Simulation summary

AlN (aluminium nitride), Y_Al–N_i pair, C1 geometry, q = +2 by RPBE at r²SCAN's lattice -> bond length r(N–N) in the defect center 1.216 Å